Relaxed structures from a DFT study of As on O's site at the perfect basal screw dislocation in ZnO (P63mc)

They can include metastable forms and reference structures, such as a clean host or a free molecule. Learned potentials proposed many of the starting structures, and made any amorphous part.

Carriers that the clean core traps (288 O and 288 Zn atoms, charge +1), relaxed in r2SCAN:
576
Lattice="16.8602 -15.5683 1.6174 16.7856 15.5684 -1.618 0 0 12.941" pbc="T T T"
O 23.576 7.458 -0.678
Zn 10.485 8.085 -0.654
O 12.35 7.47 -0.468
Zn 21.719 8.099 -0.483
O 21.719 10.079 -0.469
Zn 12.353 10.684 -0.481
O 21.715 4.889 -0.383
Zn 12.36 5.494 -0.397
O 17.967 7.484 -0.387
Zn 16.098 8.099 -0.382
O 16.099 10.075 -0.387
Zn 17.969 10.699 -0.38
O 16.104 4.882 -0.303
Zn 17.971 5.509 -0.299
O 17.962 12.674 -0.302
Zn 16.093 13.292 -0.295
O 12.338 2.276 -0.186
Zn 21.701 2.917 -0.208
O 17.96 2.288 -0.132
Zn 16.095 2.909 -0.127
O 16.14 -0.303 0.131
Zn 18.007 0.322 0.125
O 21.762 -0.3 0.188
Zn 12.385 0.315 0.194
O 3.93 2.286 0.208
Zn 30.108 2.908 0.184
O 18.003 -2.894 0.305
Zn 16.132 -2.276 0.298
Zn 23.605 0.353 0.332
O 12.389 -2.908 0.381
Zn 21.75 -2.273 0.399
O 10.54 -0.304 0.412
O 26.311 2.243 0.365
Zn 7.712 2.863 0.461
O 23.613 -2.881 0.613
Zn 10.531 -2.269 0.58
O 7.713 4.842 0.589
Zn 26.371 5.476 0.613
O 10.528 -5.501 0.677
Zn 23.619 -4.861 0.655
O 27.35 -5.504 0.942
Zn 24.515 8.091 0.941
Zn 6.795 -4.859 0.966
O 6.789 -2.878 1.01
Zn 27.353 -2.269 1.037
O 24.536 4.843 1.031
Zn 9.548 5.472 1.006
O 9.544 7.453 0.965
O 20.773 7.486 1.134
Zn 13.292 8.091 1.15
O 13.294 10.067 1.135
Zn 20.777 10.698 1.15
O 29.209 -2.91 1.236
Zn 4.926 -2.274 1.224
O 27.362 -0.306 1.205
Zn 24.536 2.866 1.159
O 13.301 4.874 1.221
Zn 20.776 5.512 1.234
O 15.16 7.477 1.236
Zn 18.906 8.104 1.232
O 18.907 10.081 1.236
Zn 15.161 10.693 1.232
Zn 6.78 0.35 1.291
O 9.487 2.244 1.253
O 18.909 4.889 1.318
Zn 15.167 5.501 1.314
O 15.155 12.667 1.32
Zn 18.902 13.295 1.318
O 4.936 -0.298 1.435
Zn 29.206 0.316 1.423
O 20.756 2.285 1.412
Zn 13.287 2.905 1.434
O 32.959 -0.304 1.489
Zn 1.18 0.321 1.496
O 15.153 2.285 1.49
Zn 18.898 2.917 1.485
O 15.188 -13.284 1.746
O 18.951 -0.301 1.746
Zn 15.196 0.316 1.746
Zn 18.932 -12.653 1.753
O 13.335 -0.308 1.816
Zn 20.815 0.336 1.797
O 29.161 2.275 1.803
Zn 4.876 2.915 1.829
O 18.945 -10.679 1.919
Zn 15.202 -10.065 1.922
O 15.196 -2.899 1.917
Zn 18.942 -2.273 1.921
O 13.338 -10.694 2.016
Zn 20.811 -10.058 2.003
O 15.198 -8.09 2
Zn 18.942 -7.465 2.006
O 18.947 -5.488 2.002
Zn 15.198 -4.874 2.004
O 20.809 -2.894 2.019
Zn 13.326 -2.279 1.997
O 24.615 -0.279 1.991
Zn 9.55 0.33 2.019
Zn 27.306 2.896 1.981
O 20.81 -8.083 2.103
Zn 13.328 -7.474 2.086
O 13.333 -5.499 2.1
Zn 20.815 -4.872 2.088
O 6.707 2.252 2.052
O 9.574 -2.891 2.202
Zn 24.566 -2.25 2.225
O 27.327 4.855 2.23
Zn 6.761 5.474 2.21
O 9.582 -8.113 2.271
Zn 24.552 -7.481 2.297
O 24.557 -5.499 2.273
Zn 9.587 -4.869 2.292
O 7.733 -5.497 2.583
Zn 26.41 -4.871 2.561
Zn 7.743 -2.251 2.634
O 10.505 4.855 2.624
Zn 23.584 5.478 2.645
O 23.576 7.458 2.557
Zn 10.485 8.085 2.582
O 26.397 -2.894 2.65
O 3.983 -2.893 2.839
Zn 26.373 0.334 2.832
O 23.532 2.25 2.803
Zn 12.36 5.494 2.838
O 12.35 7.47 2.767
O 17.967 7.484 2.849
Zn 21.719 8.099 2.753
O 16.099 10.075 2.849
O 21.719 10.079 2.766
Zn 12.354 10.684 2.754
Zn 30.147 -2.28 2.856
O 7.792 -0.277 2.866
Zn 10.483 2.892 2.872
O 16.104 4.882 2.932
O 21.715 4.889 2.853
Zn 17.971 5.509 2.936
Zn 16.098 8.099 2.854
Zn 17.969 10.699 2.855
O 17.962 12.674 2.934
Zn 16.093 13.292 2.94
O 30.154 -0.31 3.037
O 12.338 2.276 3.05
Zn 21.702 2.917 3.028
O 2.124 -0.3 3.111
Zn 3.988 0.334 3.06
Zn 32.016 0.317 3.108
O 17.96 2.288 3.103
Zn 16.095 2.909 3.108
O 17.994 -13.28 3.369
Zn 16.128 -12.658 3.364
O 16.14 -0.303 3.366
O 21.762 -0.3 3.423
Zn 12.385 0.315 3.429
Zn 18.007 0.322 3.361
O 3.93 2.286 3.444
Zn 30.108 2.908 3.419
O 16.14 -10.686 3.54
Zn 18.006 -10.06 3.536
O 18.003 -2.894 3.54
Zn 16.132 -2.276 3.533
O 21.752 -10.68 3.62
Zn 12.396 -10.071 3.633
O 18.005 -8.085 3.624
Zn 16.134 -7.468 3.618
O 16.139 -5.492 3.623
Zn 18.006 -4.87 3.618
O 12.389 -2.908 3.617
Zn 21.75 -2.273 3.635
O 10.54 -0.304 3.647
Zn 23.605 0.353 3.567
O 26.311 2.243 3.6
O 12.388 -8.096 3.703
Zn 21.756 -7.472 3.72
O 21.758 -5.492 3.707
Zn 12.39 -4.882 3.715
Zn 7.712 2.863 3.696
O 23.613 -2.881 3.848
Zn 10.531 -2.269 3.816
O 7.713 4.842 3.824
Zn 26.371 5.476 3.848
O 23.613 -8.112 3.915
Zn 10.522 -7.48 3.89
O 10.528 -5.501 3.912
Zn 23.619 -4.861 3.89
O 27.35 -5.504 4.177
Zn 6.795 -4.859 4.201
O 6.789 -2.878 4.245
Zn 9.548 5.472 4.241
O 9.544 7.453 4.2
Zn 24.515 8.091 4.176
Zn 27.353 -2.27 4.272
O 24.536 4.842 4.266
O 27.362 -0.306 4.44
Zn 24.536 2.866 4.394
O 20.773 7.486 4.369
Zn 13.292 8.091 4.385
O 13.294 10.067 4.371
Zn 20.777 10.698 4.385
O 29.209 -2.91 4.471
Zn 4.926 -2.274 4.46
Zn 6.78 0.35 4.526
O 9.487 2.244 4.488
O 13.301 4.874 4.456
Zn 15.167 5.501 4.55
Zn 20.776 5.512 4.47
O 15.16 7.477 4.471
Zn 18.906 8.104 4.467
O 18.907 10.081 4.472
Zn 15.161 10.693 4.467
O 20.756 2.285 4.648
O 18.909 4.889 4.554
O 15.155 12.667 4.555
Zn 18.902 13.295 4.553
O 4.936 -0.298 4.67
O 32.959 -0.304 4.724
Zn 1.18 0.321 4.731
Zn 29.206 0.316 4.659
O 15.153 2.285 4.726
Zn 13.287 2.905 4.669
Zn 18.898 2.917 4.72
O 15.188 -13.284 4.981
Zn 18.932 -12.653 4.988
O 18.951 -0.301 4.981
Zn 15.196 0.316 4.981
Zn 20.815 0.335 5.033
O 29.161 2.274 5.038
O 13.335 -0.308 5.051
Zn 4.876 2.915 5.064
O 18.945 -10.679 5.154
Zn 15.202 -10.065 5.157
Zn 20.811 -10.058 5.238
O 15.198 -8.09 5.235
Zn 18.942 -7.465 5.241
O 18.947 -5.488 5.237
Zn 15.198 -4.874 5.239
O 15.196 -2.899 5.152
Zn 13.326 -2.279 5.232
Zn 18.942 -2.273 5.156
O 24.615 -0.279 5.227
Zn 27.306 2.895 5.217
O 13.338 -10.694 5.251
O 20.81 -8.083 5.339
Zn 13.328 -7.474 5.321
O 13.333 -5.499 5.335
Zn 20.815 -4.872 5.324
O 20.809 -2.894 5.254
Zn 9.55 0.33 5.255
O 6.707 2.252 5.287
O 9.574 -2.891 5.437
Zn 6.76 5.474 5.445
O 9.582 -8.114 5.506
Zn 24.552 -7.481 5.532
O 24.557 -5.499 5.509
Zn 9.587 -4.869 5.527
Zn 24.566 -2.25 5.46
O 27.327 4.855 5.465
O 7.733 -5.497 5.818
Zn 26.41 -4.871 5.797
O 23.576 7.457 5.792
Zn 10.485 8.085 5.817
O 26.397 -2.894 5.886
Zn 7.743 -2.251 5.869
O 10.505 4.855 5.859
Zn 23.584 5.478 5.88
O 23.532 2.25 6.039
O 12.35 7.47 6.002
Zn 21.719 8.099 5.988
O 21.719 10.078 6.002
Zn 12.353 10.684 5.989
O 3.983 -2.893 6.074
Zn 30.147 -2.28 6.091
O 7.792 -0.277 6.101
Zn 26.373 0.334 6.068
Zn 10.483 2.892 6.107
O 21.715 4.888 6.088
Zn 12.36 5.494 6.073
O 17.967 7.484 6.084
Zn 16.099 8.099 6.089
O 16.099 10.075 6.084
Zn 17.969 10.699 6.09
O 16.104 4.882 6.167
Zn 17.971 5.509 6.171
O 17.962 12.674 6.169
Zn 16.093 13.292 6.175
O 2.124 -0.3 6.346
O 30.154 -0.31 6.273
Zn 3.988 0.334 6.295
Zn 32.016 0.317 6.344
O 12.338 2.276 6.285
O 17.96 2.288 6.338
Zn 16.095 2.909 6.344
Zn 21.702 2.917 6.263
O 17.994 -13.28 6.605
Zn 16.128 -12.658 6.599
O 16.14 -0.303 6.601
Zn 18.007 0.322 6.596
O 21.762 -0.3 6.658
Zn 12.385 0.315 6.665
O 3.93 2.286 6.679
Zn 30.108 2.908 6.654
O 16.14 -10.687 6.775
Zn 18.006 -10.06 6.771
O 18.003 -2.894 6.776
Zn 16.132 -2.276 6.768
Zn 23.605 0.352 6.802
O 26.311 2.243 6.836
O 21.752 -10.68 6.856
Zn 12.396 -10.071 6.868
O 12.388 -8.097 6.938
O 18.005 -8.085 6.859
Zn 16.134 -7.468 6.853
O 16.139 -5.492 6.858
O 21.758 -5.492 6.942
Zn 18.006 -4.87 6.853
O 12.389 -2.908 6.852
Zn 21.75 -2.273 6.87
O 10.54 -0.304 6.882
Zn 7.712 2.863 6.931
Zn 21.756 -7.471 6.956
Zn 12.39 -4.882 6.951
Zn 10.522 -7.48 7.125
O 10.528 -5.501 7.147
Zn 23.619 -4.861 7.125
O 23.613 -2.881 7.083
Zn 10.531 -2.269 7.051
O 7.713 4.842 7.059
Zn 26.371 5.476 7.083
O 23.613 -8.112 7.151
O 27.35 -5.504 7.412
Zn 6.795 -4.859 7.436
O 9.544 7.453 7.436
Zn 24.515 8.091 7.411
O 6.789 -2.878 7.48
Zn 27.353 -2.27 7.508
O 24.536 4.842 7.502
Zn 9.548 5.472 7.476
Zn 24.537 2.866 7.629
O 20.773 7.486 7.605
Zn 13.292 8.091 7.62
O 13.294 10.067 7.606
Zn 20.777 10.698 7.62
O 29.209 -2.91 7.706
Zn 4.926 -2.273 7.695
O 27.362 -0.306 7.676
O 9.487 2.244 7.723
O 13.301 4.874 7.691
Zn 20.776 5.512 7.705
O 15.16 7.477 7.706
Zn 18.907 8.104 7.702
O 18.907 10.081 7.707
Zn 15.161 10.693 7.702
Zn 6.78 0.35 7.761
O 18.909 4.889 7.789
Zn 15.167 5.501 7.785
O 15.155 12.667 7.791
Zn 18.902 13.295 7.789
O 4.936 -0.298 7.905
Zn 29.206 0.316 7.894
O 20.756 2.285 7.883
Zn 13.287 2.905 7.904
O 32.959 -0.304 7.959
Zn 1.18 0.321 7.966
O 15.153 2.285 7.961
Zn 18.898 2.916 7.955
O 15.188 -13.284 8.217
Zn 18.931 -12.653 8.223
O 18.951 -0.301 8.217
Zn 15.196 0.316 8.216
O 13.335 -0.308 8.286
Zn 20.815 0.335 8.268
O 29.161 2.275 8.273
Zn 4.876 2.915 8.3
O 18.945 -10.679 8.389
Zn 15.202 -10.065 8.393
O 15.196 -2.899 8.387
Zn 18.942 -2.273 8.392
O 13.338 -10.694 8.486
Zn 20.811 -10.058 8.474
O 15.198 -8.09 8.471
Zn 18.942 -7.465 8.477
O 18.947 -5.488 8.472
Zn 15.198 -4.874 8.474
O 20.809 -2.894 8.49
Zn 13.326 -2.279 8.467
O 24.616 -0.279 8.462
Zn 9.55 0.33 8.49
O 6.707 2.252 8.522
Zn 27.306 2.896 8.452
O 20.81 -8.083 8.574
Zn 13.328 -7.474 8.556
O 13.333 -5.499 8.57
Zn 20.815 -4.872 8.559
O 9.582 -8.114 8.742
O 24.556 -5.499 8.744
O 9.574 -2.891 8.673
Zn 24.566 -2.25 8.695
O 27.327 4.856 8.7
Zn 6.76 5.474 8.681
Zn 24.552 -7.481 8.767
Zn 9.587 -4.869 8.762
Zn 26.41 -4.871 9.032
O 23.576 7.458 9.027
O 7.733 -5.497 9.053
O 26.397 -2.894 9.121
Zn 7.743 -2.251 9.105
O 10.505 4.855 9.094
Zn 23.584 5.478 9.115
Zn 10.485 8.085 9.052
O 12.35 7.47 9.238
Zn 21.72 8.099 9.223
O 21.719 10.078 9.237
Zn 12.353 10.685 9.225
O 3.983 -2.893 9.31
Zn 30.147 -2.28 9.327
O 7.792 -0.277 9.336
Zn 26.373 0.334 9.303
O 23.532 2.25 9.274
Zn 10.483 2.892 9.342
O 21.715 4.888 9.323
Zn 12.36 5.494 9.308
O 17.967 7.484 9.319
Zn 16.098 8.099 9.324
O 16.099 10.075 9.319
Zn 17.969 10.699 9.325
O 16.104 4.882 9.403
Zn 17.971 5.509 9.406
O 17.962 12.674 9.404
Zn 16.093 13.292 9.41
O 30.154 -0.31 9.508
Zn 3.988 0.334 9.53
O 12.338 2.276 9.52
Zn 21.702 2.917 9.498
O 2.124 -0.3 9.581
Zn 32.016 0.317 9.579
O 17.96 2.288 9.574
Zn 16.095 2.909 9.579
O 17.994 -13.28 9.84
Zn 16.128 -12.658 9.834
O 16.14 -0.303 9.836
Zn 18.007 0.322 9.831
O 21.762 -0.301 9.894
Zn 12.385 0.315 9.9
O 3.93 2.286 9.914
Zn 30.108 2.908 9.889
O 16.14 -10.686 10.01
Zn 18.006 -10.06 10.007
O 18.003 -2.894 10.011
Zn 16.132 -2.276 10.003
Zn 23.605 0.352 10.037
O 21.752 -10.68 10.091
Zn 12.396 -10.071 10.104
O 18.005 -8.085 10.095
Zn 16.134 -7.468 10.088
O 16.139 -5.492 10.093
Zn 18.007 -4.87 10.089
O 12.389 -2.908 10.087
Zn 21.75 -2.274 10.105
O 10.54 -0.304 10.117
O 26.311 2.243 10.071
O 12.388 -8.096 10.174
Zn 21.756 -7.471 10.191
O 21.758 -5.492 10.178
Zn 12.39 -4.882 10.186
Zn 7.712 2.863 10.166
O 23.613 -2.881 10.319
Zn 10.531 -2.269 10.286
O 7.713 4.842 10.295
Zn 26.371 5.476 10.318
O 23.613 -8.112 10.386
Zn 10.522 -7.48 10.36
O 10.528 -5.501 10.382
Zn 23.619 -4.861 10.361
O 27.35 -5.504 10.647
Zn 24.515 8.091 10.646
Zn 6.795 -4.859 10.671
O 6.789 -2.878 10.716
Zn 27.353 -2.269 10.743
O 24.536 4.842 10.737
Zn 9.548 5.472 10.711
O 9.544 7.453 10.671
O 20.773 7.486 10.84
O 13.294 10.067 10.841
O 29.209 -2.91 10.941
Zn 4.926 -2.273 10.93
O 27.362 -0.306 10.911
Zn 24.536 2.866 10.865
O 13.301 4.874 10.926
Zn 20.776 5.512 10.94
O 15.16 7.477 10.941
Zn 13.292 8.091 10.855
Zn 18.906 8.104 10.938
O 18.907 10.081 10.942
Zn 15.161 10.693 10.938
Zn 20.777 10.698 10.855
Zn 6.78 0.35 10.996
O 9.487 2.244 10.958
O 18.909 4.889 11.024
Zn 15.167 5.501 11.02
O 15.155 12.667 11.026
Zn 18.902 13.295 11.024
O 4.936 -0.298 11.14
Zn 29.206 0.316 11.129
O 20.756 2.285 11.118
Zn 13.287 2.905 11.139
O 32.959 -0.304 11.194
Zn 1.18 0.321 11.202
O 15.153 2.285 11.196
Zn 18.898 2.917 11.19
O 15.188 -13.284 11.452
Zn 18.931 -12.653 11.459
O 13.335 -0.308 11.521
O 18.951 -0.301 11.452
Zn 15.196 0.316 11.452
Zn 20.815 0.335 11.503
O 29.161 2.275 11.509
Zn 4.876 2.915 11.535
O 18.945 -10.679 11.624
Zn 15.202 -10.065 11.628
O 15.196 -2.899 11.623
Zn 18.942 -2.273 11.627
O 13.338 -10.694 11.721
Zn 20.811 -10.058 11.709
O 15.198 -8.09 11.706
Zn 18.942 -7.465 11.712
O 18.947 -5.488 11.707
Zn 15.198 -4.874 11.709
O 20.809 -2.894 11.725
Zn 13.326 -2.279 11.702
O 24.615 -0.279 11.697
Zn 9.55 0.33 11.725
Zn 27.306 2.896 11.687
O 20.81 -8.083 11.809
Zn 13.328 -7.474 11.791
O 13.333 -5.499 11.805
Zn 20.815 -4.872 11.794
O 6.707 2.252 11.758
O 9.574 -2.891 11.908
Zn 24.566 -2.25 11.93
O 27.327 4.856 11.936
Zn 6.761 5.474 11.916
O 9.582 -8.113 11.977
Zn 24.552 -7.481 12.003
O 24.557 -5.499 11.979
Zn 9.587 -4.869 11.997
O 7.733 -5.497 12.288
Zn 26.41 -4.871 12.267
Zn 7.743 -2.251 12.34
O 10.505 4.855 12.33
O 26.397 -2.894 12.356
Zn 23.584 5.478 12.35
O 3.983 -2.893 12.545
Zn 26.373 0.334 12.538
O 23.532 2.251 12.509
Zn 30.147 -2.28 12.562
O 7.792 -0.277 12.572
Zn 10.483 2.892 12.577
O 30.154 -0.31 12.743
O 2.124 -0.3 12.816
Zn 3.988 0.334 12.766
Zn 32.016 0.317 12.814
O 17.994 -13.28 13.075
Zn 16.128 -12.658 13.07
O 16.14 -10.686 13.246
Zn 18.006 -10.06 13.242
O 21.752 -10.68 13.326
Zn 12.396 -10.071 13.339
O 18.005 -8.085 13.33
Zn 16.134 -7.468 13.323
O 16.139 -5.492 13.328
Zn 18.007 -4.87 13.324
O 12.388 -8.096 13.409
Zn 21.756 -7.471 13.426
O 21.758 -5.492 13.413
Zn 12.39 -4.882 13.421
O 23.613 -8.112 13.621
Zn 10.522 -7.48 13.596
